Computed values

BLYP predicts that K2EuSiSe5 in P2_1/c, monoclinic has a μ_spin(Eu) of 6.83 μ_B.

PBE predicts that rock-salt EuSe in Fm-3m, cubic has a μ_spin(Eu) of 6.77 μ_B. Measurements on EuSe (Fm-3m) find an ordered moment of 6.96 μB (NaCl type, for Eu, extrapolated to 0 K).

r2SCAN+rVV10 predicts that orthorhombic EuMnO3 has a μ_spin(Eu) of 6.27 μ_B and a μ_spin(Mn) of 3.02 μ_B.

r2SCAN predicts that EuSe2 in I4/mcm, tetragonal has a μ_spin(Eu) of 6.78 μ_B.

revPBE+D3 predicts that EuRu4Sb12 in Im-3 has a μ_spin(Eu) of 6.79 μ_B.

AM05 predicts that K2EuGeSe5 in P2_1/c, monoclinic has a μ_spin(Eu) of 6.71 μ_B.

revPBE predicts that EuF2 in Fm-3m, cubic has a μ_spin(Eu) of 6.79 μ_B.

PBEsol gives Eu3In2P4 in Pnnm, orthorhombic a μ_spin(Eu) of 6.70 μ_B.

LAK predicts that monazite EuPO4 has a μ_spin(Eu) of 6.07 μ_B.

optB86b-vdW gives EuIr2Si2 in I4/mmm a μ_spin(Eu) of 6.60 μ_B.

RPBE gives EuIn2As2 in P6_3/mmc, hexagonal a μ_spin(Eu) of 6.83 μ_B.

LAK predicts that rock-salt EuTe has a μ_spin(Eu) of 6.93 μ_B. In the lab, EuTe (Fm-3m) shows an ordered moment of 6.94 μB (NaCl type, for Eu, extrapolated to 0 K).

BEEF-vdW predicts that KEuGeS4 in P2_1, monoclinic has a μ_spin(Eu) of 6.49 μ_B.

r2SCAN+rVV10 gives EuB6 in Pm-3m, cubic a μ_spin(Eu) of 6.72 μ_B.

HSE06 predicts that filled skutterudite EuOs4Sb12 has a μ_spin(Eu) of 6.97 μ_B and a μ_spin(Os) of 0.00 μ_B.

PBE0 predicts that rock-salt EuS in Fm-3m has a μ_spin(Eu) of 6.89 μ_B.

r2SCAN gives KEuPSe4 in P2_1/m, monoclinic a μ_spin(Eu) of 6.83 μ_B.

BEEF-vdW predicts that Li2EuGeS4 in I-42m, tetragonal has a μ_spin(Eu) of 6.87 μ_B.

optB88-vdW predicts that LiEuPSe4 in Ama2, orthorhombic has a μ_spin(Eu) of 6.75 μ_B.

BLYP gives EuTiO3 in Pm-3m, cubic a μ_spin(Eu) of 6.64 μ_B.

BEEF-vdW predicts that EuIrGe3 in I4mm, tetragonal has a μ_spin(Eu) of 6.78 μ_B.

r2SCAN predicts that EuBiW2O9 in Pnma, orthorhombic has a μ_spin(Eu) of 5.95 μ_B.

r2SCAN gives EuAuSb in P6_3/mmc, hexagonal a μ_spin(Eu) of 6.91 μ_B.

r2SCAN0 gives EuPd2Si2 in I4/mmm a μ_spin(Eu) of 6.93 μ_B.